At the r2SCAN shifted to the HSE06 gap level, BaCd2O3 (Pmmn) shows a refractive index at 589 nm (along a) of 2.22, a refractive index at 589 nm (along b) of 2.23 and a refractive index at 589 nm (along c) of 2.18. At the DFT (r2SCAN) level, N3SrZr2 (Immm) shows a states at the Fermi level per eV per atom of its element (Sr 4d) of 0.53, a states at the Fermi level per eV per atom of its element (Zr 4d) of 0.68 and a states at the Fermi level per eV per atom of its element (N 2p) of 0.059. According to DFT (r2SCAN), BeNaSe3V (Cmcm) has a volume of 20.3 Å³/atom. According to r2SCAN+rVV10, BaO6Rb2Se2 (R-3m) has a hole mass (in the ab plane) of 2.9 m_e and a hole mass (along c) of 1.4 m_e.